Calculated properties

We ran DFT-HSE06 on interstitial P in 3C-SiC in F-43m (charge +5) and found that its separation between the phosphorus atom and each of its 2 nearest carbon atoms is 1.75 Å, its k_stretch(P–C) for the 2 nearest C atoms is 15.0 eV/Å², its interatomic distance r(P–C) to the 3rd through 4th closest C atoms is 1.89 Å, its P–C bond-stretching force constant k (3rd–4th closest C atoms) is 5.6 eV/Å², its nearest-neighbor P–Si distance is 2.39 Å and its spring constant for stretching between phosphorus and the closest silicon atom is 9.2 eV/Å².